DFT results

Compound & Symmetry & Functional & E$_{form}$ [eV atom⁻¹] \\
\hline
SrAgGa & Imm2 & PET-OMAD-S (machine-learned potential) & -0.4 \\